Calculated properties

We ran r²SCAN on orthorhombic CaY2Au2CuIn3 (Amm2, no. 38) and found that its ΔEf is -0.74 eV/atom.
When TiMo2S3Se3 (Cm) is calculated with HSE06+D3, the calculated band gap Eg is 0.70 eV.
We ran MACE-MPA-0 (machine-learned potential) on Lu2TaNbO8 (P2) and found that its transverse sound velocity vt of the polycrystalline aggregate is 2.505 km s⁻¹ and its elastic-constant Debye temperature TD is 362.5 K.
When trigonal Co5Ag2Cu (P3m1, no. 156) is calculated with PBEsol, the elastic stiffness c13 is 101.7 GPa, the elastic stiffness c33 is 300.6 GPa, the elastic stiffness c44 is 51.54 GPa, the maximum atom-resolved spin moment is 1.748 Bohr magnetons and the isotropic Poisson ratio (VRH) is 0.335.
When vanadium on the Ti site (6-fold site) in cubic Ti2Ni (Fd-3m, no. 227) (substituted fraction x = 1/16) is calculated with LDA (remark: doubtful: it includes the strain energy of another functional's geometry), the substitutional energy is 0.17 eV.
When triclinic Zr3GeS2Se6 (P1, no. 1) is calculated with LDA, the N(E) within ~0.4 eV of EF is 0.349 states/eV per atom.
When tetragonal SrReSi (P4/nmm, no. 129) is calculated with N12, the volume is 22.6 A^3/atom.
We ran PBEsol on a (10-10) slab of hexagonal YPd2Si (P6_3/mmc, no. 194) (11.0-Å-thick slab) (remark: doubtful) and found that its N(E) within ~0.2 eV of EF is 0.538 states/eV per atom.
When Al2SnTe (I-42d) is calculated with HSE06, the bulk elastic modulus is 47 GPa.
When hexagonal NbAuAl (P6_3/mmc, no. 194) is calculated with PBEsol, the bulk elastic modulus is 173 GPa.
When a neutral Ni vacancy (site 4 of 5) in Mn2FePdNi8 (Amm2) (24-atom cell) is calculated with r2SCAN+rVV10, the N(E) within ~0.4 eV of EF is 0.619 states/eV per atom, the spin polarisation in the vicinity of the Fermi level is -45.90 %, the total spin moment ms of the cell is 31.85 Bohr magnetons and the maximum atom-resolved spin moment is 3.763 Bohr magnetons.
We ran HSEsol on PNO (Cc) and found that its calculated widest band gap in the vicinity of the Fermi level is 6.586 eV and its calculated gap between the highest occupied and lowest unoccupied levels is 6.586 eV.
When the (001) surface of VTaO4 (P21/c) (5.0 Å film) is calculated with r²SCAN, the ionization potential (IP) is 4.91 eV.
We ran PBEsol on tetragonal Mg2SnSiAs4 (I-4, no. 82) and found that its volume is 25.4 A^3/atom.
When S on the O site (site 3 of 3) in monoclinic SrTeO3 (P2_1/c, no. 14) (substituted fraction x = 1/24) is calculated with r²SCAN, the lattice parameter a is 6.865 Å, the lattice constant b is 7.227 Å, the lattice parameter c is 8.914 Å, the mean nearest-neighbor distance dNN of the dopant site is 2.316 Å and the relative change in volume per atom is 3.041 %.
When the (101) surface of Nb2Cu (I4/mcm) (9.5 Å film) is calculated with PBEsol, the N(E) within ~0.2 eV of EF is 1.155 states/eV per atom.